Computed values

DFT (LDA) gives Ti2W3 intermetallic (R-3m) (ε_biax = +3% in the (0001) plane) a density of states within about 0.2 eV of the Fermi level of 1.168 states/eV per atom, an energy relative to the unstrained cell of 26.15 meV/atom and a mean in-plane stress, positive in tension of 9.200 GPa. DFT-r2SCAN predicts that Sc3Cu2Al intermetallic (P4/mmm) has a formation energy of -0.37 eV/atom. DFT-PBEsol gives the tantalum tungsten titanium carbide Ta2WTi2C5 (P3m1) (remark: doubtful: the cell is unstable against strain in DFT) an elastic constant C11 of 504.3 GPa, an elastic constant C12 of 169.9 GPa, an elastic constant C13 of 140.6 GPa, an elastic constant C33 of 719.5 GPa and an elastic constant C44 of -195.9 GPa. DFT-r2SCAN predicts that Zn2SiGeN4 (Pc) has a hole mass (harmonic mean over directions) of 1.082 m_e, a highest zone-centre vibration of the computed cell of 881.2 cm⁻¹ and an energy of mixing from ZnSiN2 and ZnGeN2 in the Pna21 structure of 2.463 meV/atom. DFT-HSE06 gives the calcium hafnium antimonide CaHfSb2 (R3m) (same cell size and shape as CaTiSb2) a lowest optical phonon at the zone centre (negative if imaginary) of 116.6 cm⁻¹. HSE06+D3(BJ) gives Sb3AsO2S4 (Cm) (remark: doubtful: it relaxed to a cell whose proportions differ from the given one's by over 8%) a hole mass (harmonic mean over directions) of 1.345 m_e and a highest zone-centre vibration of the computed cell of 687.0 cm⁻¹. DFT-PBEsol predicts that Sr2CN2F2 (P-3m1) (+1% uniaxial strain along [1-100]) (remark: without LO-TO splitting) has a highest zone-center phonon frequency of 2097 cm-1. DFT-r2SCAN gives CuAu2Zn3 intermetallic (P4/mmm) a theoretical band gap of 0.00 eV. DFT-HSE06 gives the calcium lithium hafnium selenide Ca2Li2HfSe5 (C2/m) a highest zone-centre vibration of the computed cell of 420.7 cm⁻¹. PET-OMat-S (machine-learned potential) gives the indium gallium nitride InGa4N5 (Imm2) a shear modulus (Hill average) of 92.60 GPa, a Young's modulus (Hill average) of 231.2 GPa, a Poisson's ratio (Hill average) of 0.248, a Vickers hardness (empirical estimate) of 13.98 GPa, a longitudinal speed of sound in a polycrystal of 6.711 km/s and a transverse speed of sound in a polycrystal of 3.884 km/s. DFT-HSE06 predicts that the iridium silicide IrSi (P4/nmm) (remark: without LO-TO splitting) has a highest zone-center phonon frequency of 404 cm-1. PET-MAD-S 1.6 (machine-learned potential) gives the rubidium lithium aluminum fluoride Rb2LiAlF6 (P-3m1) (ε_biax = -2% in the (11-20) plane) (remark: without LO-TO splitting) a highest zone-center phonon frequency of 746 cm-1. r²SCAN+D3(BJ) gives the sodium scandium bismuth oxide NaScBi2O6 (R3) (ε_biax = +3% in the (0001) plane) a lowest optical phonon at the zone centre (negative if imaginary) of 106.1 cm⁻¹. HSE06+D3 predicts that HfW2O8 (P-3m1) (-1.6% biaxial strain in the (0001) plane) has a theoretical band gap of 5.22 eV. SevenNet-0 (machine-learned potential) predicts that the rubidium yttrium indium fluoride RbYIn2F6 (R3) has a formation energy of -2.82 eV/atom. PET-OMAD-S (machine-learned potential) predicts that V2Hf2C3N (Pmmm) has a formation energy of -0.85 eV/atom. DFT-PBEsol gives Pd5Sn (C2) (remark: doubtful: it relaxed to a cell whose proportions differ from the given one's by over 8%) a theoretical band gap of 0.00 eV. DFT-r2SCAN gives the strontium lanthanum tin oxide SrLa2SnO6 (R-3) (remark: without LO-TO splitting) a highest zone-center phonon frequency of 625 cm-1. DFT-PBEsol predicts that Sc2In2N (R-3m) has a volume of 18.5 Å³/atom. r²SCANh predicts that Ga3CuP2Te2 (P-4m2) has a theoretical band gap of 1.13 eV. DFT-HSE06 gives RhGa2In intermetallic (I-4m2) a formation energy of -0.21 eV/atom. DFT-r2SCAN predicts that FeCo2In4 intermetallic (I4/mmm) (remark: doubtful: the run may have ended in a false, metastable or unconverged electronic or spin state) has a lattice constant a of 6.193 Å, a lattice constant c of 6.423 Å, a density of 8.534 g/cm³, a mean distance to the nearest neighbour of 2.715 Å and a mean distance from In to its 6 nearest neighbours of 2.715 Å. DFT-PBEsol predicts that Li2Al intermetallic (Cmmm) (remark: without LO-TO splitting) has a highest zone-center phonon frequency of 392 cm-1. r²SCAN+SOC gives TiTaNbAl9 (Fmm2) a formation energy of -0.43 eV/atom.